DFT results

crystal, symmetry, system, functional, remark, result
cubic Ni4Mn3Al, Im-3m, -, DFT-PBEsol, -, density 7.522 g/cm3; mean nearest-neighbour (NN) spacing 2.482 Å; lattice parameter a 5.732 Å; mean interatomic distance between aluminum and its 8 nearest neighbouring atoms 2.482 Å; mean interatomic distance between manganese and its 8 nearest neighbouring atoms 2.482 Å
cubic BAs, -, "substitutional S impurity at the As site (SAs), 1 in 16", DFT-r2SCAN, doubtful: it includes the strain energy of another functional's geometry, substitution energy E_sub 1.63 eV
tetragonal NiAg2Al3(110) surface, P4/mmm, 4.2 Å film, DFT-r2SCAN, -, theoretical band gap E_g 0.00 eV
tetragonal ordered W0.5Mo0.5O3, P4cc, "substitutional Ta impurity at the W site (TaW), 1 in 4", DFT-r2SCAN, "doubtful: the moment doesn't fit the electron count, so bands are partly filled on this k-mesh", theoretical widest gap in the density of states around E_F 0.427 eV; theoretical gap between the highest occupied and lowest unoccupied levels 0.000 eV